AM05 run on Ta4Nb3 (R-3m), neutral Ta vacancy (next to 4 Nb and 4 Ta), 28-atom cell finished: average DOS within approximately ±0.4 eV of the Fermi level = 1.257 states/eV per atom
DFT-LDA run on (11-20) Pb2K2AsSb surface (#156), 8.8 Å thick (remark: doubtful: it includes the strain energy of another functional's geometry) finished: surface energy σ = 0.43 J m⁻²
r²SCAN run on Cu5Rh2 (#15) finished: ΔE_f = 0.06 eV atom⁻¹
HSE run on (11-20) K5RbP2 surface (#156), 8.5 Å thick finished: electron affinity = 2.00 eV
r2SCAN+D3(BJ) run on Ag4SrGe2 (#10), neutral Ag self-interstitial, vs. pure elements, 28 atoms/cell (remark: doubtful: it includes the strain energy of another functional's geometry) finished: E_form = 1.45 eV
PET-OMat-S (machine-learned potential) run on Pd6HfSc (#194), neutral Pd vacancy defect (site 1 of 2), vs. pure elements, 32 atoms/cell finished: E_form = 1.89 eV
r²SCAN run on SnCuCa (#189) finished: a = 7.413 Å, c-axis length = 4.099 Å, crystal density = 5.677 g/cm3, mean distance to the closest neighbouring atom = 2.865 Å, separation of the closest pair of atoms = 2.794 Å
r²SCAN run on La2NiAu2 (C2/m), (001) surface, 10.5 Å film finished: surface energy σ = 0.88 J m⁻²